First-principles data

bare Si0.5Ge0.5(100) in the p(2×2) buckled-dimer reconstruction, C atom (bonded to 3 F and C; one of 2 alike) of intact adsorbed hexafluoroacetylacetone (enol), coverage 0.82 per nm² by HSE06 ΔSCF on r2SCAN+rVV10 geometries (remark: not checked against measurements; one random arrangement of the alloy; less sure, as electrons probably drifted into a level that the hole pulls down) → core-level C 1s binding-energy shift (relative to C bonded to 3 F and C in gaseous Hhfac, 1.34, 1.34, 1.34 and 1.52 Å from its heavy neighbours) -2.29 eV
4H-silicon carbide, C–N complex (C_i–N_i), 4H polytype, charge 0, spin 1/2, about C1 symmetry, nucleus: C with 4 Si at 1.82 to 1.91 Å, 2.83 Å from the atom with the most spin by HSE06 (remark: this charge is never the stable one) → isotropic ¹³C hyperfine coupling a 33.3 MHz, axial ¹³C hyperfine coupling b (A∥ = a + 2b) 3.66 MHz, net spin on the atom (in its Voronoi cell) 0.036 electrons, net s spin on the atom (in its PAW sphere) 0.005 electrons, net p spin on the atom (in its PAW sphere) 0.019 electrons
bare Cu(111), reaction Hf(NMe2)4 → C8H23HfN4* + H* (by C-H scission; Hf(NMe2)4 = tetrakis(dimethylamido)hafnium) at a full inhibitor layer of pyridine (bound by pyridine → C5H4N* + ½ H2; 4.7 per nm²), less one molecule per cell,, 1.48 nm² cell, gas at 10 Pa by transition-state theory on optB88-vdW//r2SCAN+rVV10 (remark: not checked against measurements; from a constrained structure, not a true saddle; with estimated vibrations) → Arrhenius activation energy of the reaction from the adsorbed state (250 °C) 1.48 eV, log10 of the rate constant of the reaction from the adsorbed state in s⁻¹ (250 °C) -4.3, log10 of the reaction probability per collision (250 °C) -13.3
In-Ga-O in the amorphous phase (In:Ga at. ratio 1:5), O atom (bonded to 1 In and 2 Ga; 3.90 Å from the defect) at interstitial H (charge -1; as a hydroxyl; nearest metals Ga at 2.5 Å, In at 2.6 Å, Ga at 2.7 Å, Ga at 3.0 Å and Ga at 3.1 Å) by r2SCAN (remark: not checked against measurements; a learned potential made the glass; metals trap two of the electrons, and in HSE06 such forms are almost never as stable as charge +1; without the cell's charged background, about 0.2 eV higher per unit of positive charge; with the core hole its sign may differ) → initial-state O 1s binding-energy shift (relative to its element's mean in the defect-free film) -0.33 eV, initial-state O 1s binding-energy shift (relative to the same atom without the defect) -0.25 eV
ZrBr2 (R-3) by optB88-vdW//rev-vdW-DF2 (remark: not checked against measurements; has imaginary modes; open d shells are described poorly without a U) → formation energy (from solid Zr and Br₂ gas) -1.55 eV per atom
gas-phase dissociative ionization e⁻ + 2-C4F8 → CF3CFCF⁺ (rearranged) + CF3 + 2 e⁻, parent molecule: (E)-octafluoro-2-butene by r2SCAN-D4//ωB97X-D3(BJ) → thermochemical threshold energy at 0 K 11.37 eV
hydroxylated (-111) face of monoclinic-phase HfO2 bearing 2.3 terminal and 2.3 bridging OH groups per square nanometer, Hf atom (bonded to O and 11 C, and to O of the surface) of intact adsorbed Hf(MeCp)2Me(OMe), coverage 0.76 per nm² by PBEsol ΔSCF on r2SCAN+rVV10 geometries (remark: its lab check passed, but had no case like this; less sure for a transition metal in a compound) → core-level Hf 4f7/2 binding-energy shift (relative to the substrate's own line) -0.18 eV
V_O near the a-HfO2/a-In3GaZn2O8 interface, 1.4 Å into the amorphous HfO2 from interface 2, total charge 0, reaction: the O vacancy + H2 → 2 H on its cations by RPBE (remark: one path at one site in one model; the H2 is bound to the site; not checked against measurements) → reverse barrier 1.10 eV
F⁻ formation from gaseous C6F14 by electron-induced ion-pair dissociation, leaving CF3CF2CF2CF2CF2CF2⁺, parent molecule: perfluorohexane by B2GP-PLYP-D3(BJ)//ωB97X-D3(BJ) (remark: not checked against measurements) → thermochemical threshold energy at 0 K 10.79 eV
Ru (Fm-3m), slip by 1/2[1-10] on (110) by RPBE on r2SCAN geometries (remark: not checked against measurements) → unstable stacking fault energy (relaxed only along the normal) 1325 mJ/m²
alpha-quartz silica, C–Sn complex (CSi–SnSi), charge +1, spin 1/2, about C1 symmetry, nucleus: O with 2 Si at 1.60 to 1.62 Å, 2.56 Å from the atom with the most spin by r2SCAN on HSE06 geometries → quadrupole coupling eQVzz/h of ¹⁷O -4.86 MHz, net spin on the atom (in its Voronoi cell) 0.069 electrons
Heusler LuPd2In (Fm-3m), r2SCAN structure by PBEsol + Boltzmann transport with a constant mean free path (remark: not checked against measurements) → transverse orbital magnetoresistance Δρ/ρ (averaged over three axes, with field times mean free path at 100 T nm) 1.1 %, transverse orbital magnetoresistance Δρ/ρ (averaged over three axes, with field times mean free path at 1000 T nm) 32 %, longitudinal orbital magnetoresistance Δρ/ρ (averaged over three axes, with field times mean free path at 100 T nm) 0.40 %, longitudinal orbital magnetoresistance Δρ/ρ (averaged over three axes, with field times mean free path at 1000 T nm) 10 %
amorphous InGaZnO4 of low density (5.53 g/cm³), In atom (bonded to 5 O; to 6 O without the defect; 3.69 Å from the defect) at interstitial H (charge -1; as H on metal; nearest metals Zn at 1.7 Å, Ga at 1.8 Å, Zn at 2.2 Å, Ga at 2.9 Å and Ga at 3.1 Å) by HSE06 on r2SCAN geometries (remark: such values missed their lab check, which had only other elements; a learned potential made the glass; usually not the lowest form at this charge) → quadrupole coupling C_Q of ¹¹⁵In -176 MHz
an extra Li atom in densified amorphous SiO2, charge 0, mean over cells' lowest sites by r2SCAN (remark: this method missed its lab check; the glass is a bond-switching model; charge or spin leaves the guest in some cells) → distance from Li to its nearest atom 1.86 Å
Cl solute diffusion in the bcc W lattice by PBEsol (remark: the same calculation in r2SCAN missed its lab check) → migration barrier of the pair of substitutional Cl and a vacancy on W sites 2.60 eV, migration barrier of the Cl interstitial or interstitialcy 0.08 eV
V-for-W substitution in 4% biaxially tensile-strained freestanding monolayer 2H-WS2 by rev-vdW-DF2 (remark: not checked against measurements) → formation energy when neutral (from bcc V and bcc W) -0.20 eV
La_Al in the TiN(001)/a-Al2O3/TiN(001) stack with 5.2 excess O per nm², 3.6 Å from the electrode's outer plane at interface 1, in the amorphous Al2O3, at a site bonded to 1 N + 5 O, 8.6×10¹³ per cm² by PBEsol (remark: one site in one model; the defect moves or rebonds away from this site; includes a wider rearrangement of the stack; not checked against measurements) → formation energy at the electrode's Fermi level (against double hcp La and fcc Al) -2.14 eV
Ca-substituted perovskite SrTiO3 (4 Ca on Sr sites per 8 formula units), one quasi-random cell, (001) film at +1% biaxial strain, space group Pm, pseudocubic axes a ≤ b by PBEsol (remark: the same calculation in PBEsol on the r2SCAN+rVV10 structure missed its lab check; for one orientation of the dopants) → optical permittivity along a 5.49, optical permittivity along b 5.79, optical permittivity along c 6.00
polar orthorhombic (Pca21) HfO2 with Y on 6.25% of the cation sites and compensating vacancies on 1.56% of the O sites, (111) film at -3% biaxial strain, one quasi-random Hf30Y2O63 cell, single domain, axis 1 the long one and 3 along the polarization as counted from fluorite by LDA (remark: not checked against measurements) → piezoelectric constant d33,f of a clamped film (along its normal) -3.30 pm/V
gaseous GeH3(OSiMe3), name: (trimethylsiloxy)germane by ωB97M-V without VV10//ωB97X-D3(BJ) → dipole moment 0.83 D
disordered RuO2 layer on Ru(0001), with 3.8 OH per nm² (a model of ruthenium's native oxide), reaction AcOH → OAc* + H* (by O-H scission; AcOH = acetic acid), 1.57 nm² cell by r2SCAN+rVV10 (remark: one patch of a glass that a learned potential made; the saddle may be that of another motion) → H-O distance at the transition state (a bond that the reaction forms) 2.18 Å, O-H distance at the transition state (a bond that the reaction breaks) 0.98 Å, lower bound on the transition state's imaginary frequency 90 cm-1
amorphous Al2O3 with 7.2 OH groups/nm², C atom (in C2H5Zn; bonded to 2 H, C and Zn) of reacted ZnEt2 (split into C2H5Zn (on O) and C2H5 (on Al)), coverage 0.45 per nm² by PBEsol ΔSCF on r2SCAN+rVV10 geometries (remark: not checked against measurements; one small patch, and a learned potential made the glass; the surface is metastable, as it has a lower form; other products may be lower) → core-level C 1s binding-energy shift (relative to C bonded to 2 H, C and Zn in gaseous ZnEt2) -0.97 eV
conversion of singlet distorted octahedral [Mg(OH)2(H2O)4] to singlet trigonal bipyramidal [Mg(OH)2(H2O)3] in aqueous solution, balanced by liquid water by ωB97M-V/SMD//B3LYP-D4 with no outer waters (remark: not checked against measurements) → standard Gibbs energy change at 25 °C -15.1 kJ/mol
BaCuSn2 (Cmcm), r2SCAN structure, axes c < a < b by PBEsol → product ρλ of resistivity and mean free path (constant mean free path, along a) 16.4 ×10⁻¹⁶ Ω m², product ρλ of resistivity and mean free path (constant mean free path, along b) 38.2 ×10⁻¹⁶ Ω m², product ρλ of resistivity and mean free path (constant mean free path, along c) 14.7 ×10⁻¹⁶ Ω m², product ρλ of resistivity and mean free path (constant mean free path, from the conductivity's mean over directions) 19.4 ×10⁻¹⁶ Ω m²
interstitial O in a stack of amorphous Ta2O5 between TiN(001) electrodes with 5.2 more O per nm², 1.8 Å from the electrode's outer plane at interface 2, 8.6×10¹³ per cm² by LAK (remark: one site in one model; includes another atom's leaving its site; not checked against measurements) → formation energy at the electrode's Fermi level (against O2 molecules) -3.37 eV
clean Si0.75Ge0.25(001)-2×1, band of the symmetric Si-H stretch of SiH2 bonded to Si (one mode per cell) at the reacting site after the step Si2H6(g) → Si2H5* + H* (at the two atoms of one dimer (bare Si and bare Si)), 2.4 nm² cell by PBEsol (remark: not checked against measurements; the product may have lower forms; rough, from few k-points) → infrared intensity (per cell, summed over both in-plane directions) 7.4 km/mol
In-Zn-O in the amorphous phase (In:Zn at. ratio 2:1), In atom (bonded to 6 O; 3.61 Å from the defect) at interstitial H (charge +1; as a hydroxyl; nearest metals In at 2.6 Å, Zn at 2.6 Å, In at 2.7 Å, In at 3.1 Å and In at 3.2 Å) by r2SCAN (remark: not checked against measurements; a learned potential made the glass; includes a lasting rearrangement of the glass; without the cell's charged background, about 0.2 eV higher per unit of positive charge; with the core hole its sign may differ) → initial-state In 1s binding-energy shift (relative to its element's mean in the defect-free film) 0.44 eV, initial-state In 1s binding-energy shift (relative to the same atom without the defect) 0.05 eV
gaseous Zr(MeCp)Me⁻, quartet, anion of: methyl(methylcyclopentadienyl)zirconium by ωB97X-D3(BJ) (remark: a ground state's spin is unsure) → shortest Zr-C distance (center to ligand) 2.346 Å, longest Zr-C distance (center to ligand) 2.518 Å, C-Zr-MeCp angle 158 degrees
freestanding (-111)-oriented monoclinic HfO2 (P21/c) thin film with a thickness of 6 cation layers, bare, doped with 1 Be for Hf and 1 O vacancy per 44 Å² cell, dopants in the middle layers by r2SCAN+rVV10 (remark: not checked against measurements; the k-mesh can miss a band edge) → ionisation energy (face with the higher vacuum level) 6.79 eV, ionisation energy (face with the lower vacuum level) 6.41 eV, electron affinity (face with the higher vacuum level) 3.43 eV, electron affinity (face with the lower vacuum level) 3.04 eV, calculated band gap (counting any surface states) 3.37 eV
gaseous AgI by PBE0-D3(BJ) → dipole moment 5.06 D, HOMO energy -6.82 eV, calculated HOMO-LUMO gap 3.76 eV, zero-point energy 1.2 kJ/mol, standard entropy at 298 K 264 J/(mol K), harmonic wavenumber of the strongest infrared band 201 cm-1
wurtzite AlN with B on 16.7% of the cation sites, (0001) film at 0% biaxial strain, one quasi-random Al40B8N48 cell, single domain by r2SCAN+rVV10 (remark: not checked against measurements) → elastic constant C11 438 GPa, elastic constant C12 148 GPa, elastic constant C13 120 GPa, elastic constant C33 404 GPa, elastic constant C44 133 GPa
free-standing (100) slab of polar orthorhombic (Pca21) ZrO2 with 6 cation layers, polar axis c, bare by r2SCAN+rVV10 (remark: this method missed its lab check) → change from the bulk in the spacing between cation layers 1 and 2 (counted from the surface, mean of both faces) 1.3 %, change from the bulk in the spacing between cation layers 2 and 3 (counted from the surface, mean of both faces) 0.9 %, change from the bulk in the spacing between cation layers 3 and 4 (counted from the surface, mean of both faces) 0.6 %